When [Ta(C2F3O2)(OH)4(H2O)] dissolved in water (distorted octahedral, singlet, ligand bound by 1 carboxyl O; ligand, in any protonation state: trifluoroacetate) is calculated with ωB97M-V/SMD//B3LYP-D4 with no outer waters, the Wiberg bond order of the Ta–O(carboxyl) bond is 0.37, the smallest Wiberg bond order among the Ta–OH bonds is 0.93, the maximum tantalum–hydroxide bond order (Wiberg) is 0.95 and the Wiberg bond index (WBI) of the Ta–water bond is 0.30.
We ran ωB97M-V/SMD//B3LYP-D4 with no outer waters on aqueous [Ta(CHO2)(OH)4(H2O)] (distorted octahedral, singlet, ligand bound by 1 carboxyl O; ligand, in any protonation state: formate) and found that its Wiberg bond order of the Ta–O(carboxyl) bond is 0.47, its smallest Wiberg bond order among the Ta–OH bonds is 0.88, its maximum tantalum–hydroxide bond order (Wiberg) is 0.95 and its Wiberg bond index (WBI) of the Ta–water bond is 0.30.